{"compound": "Si-O bond hydrolysis of Si(OH)3-OGe(OH)3 (model of SiGe oxide) in water, aided by NH3", "system": "microsolvated by 3 extra waters, 1 mol/L etchant, associative route", "method": "ωB97M-V/SMD//B3LYP-D4", "remark": "this method missed its lab check", "relative electronic energy of the pre-reactive complex (separated reactants set to zero) [kJ/mol]": -75.6, "electronic energy ΔE of transition state 1 (hydrogen transfer and Si–O bond formation) referenced to the free reactants [kJ/mol]": -28.3, "relative electronic energy of the adduct intermediate (separated reactants set to zero) [kJ/mol]": -59.4, "ΔE_elec of the Si–O bond-breaking transition state TS2 vs. separated reactants [kJ/mol]": -31.7, "ΔE_elec of the product complex vs. separated reactants [kJ/mol]": -62.9}